DFT results

- 4H-SiC, Mn-on-C substitution, polytype 4H, k site, charge state +1, 2 unpaired e⁻, off-site relaxation to Mn_i-V_C-like configuration: HSE (remark: from a small supercell, whose images affect the defect strongly) distance from Mn to Si (the 3 nearest Si among the neighbors of Mn and of its starting site) 2.14 Å, stretching force constant between Mn and Si (the 3 nearest Si among the neighbors of Mn and of its starting site) 14.5 eV/Å², distance from Mn to C (the nearest C among the neighbors of Mn and of its starting site) 2.25 Å, stretching force constant between Mn and C (the nearest C among the neighbors of Mn and of its starting site) 3.6 eV/Å², distance from Mn to C (the 2nd to 3rd nearest C among the neighbors of Mn and of its starting site) 2.31 Å, stretching force constant between Mn and C (the 2nd to 3rd nearest C among the neighbors of Mn and of its starting site) 2.2 eV/Å²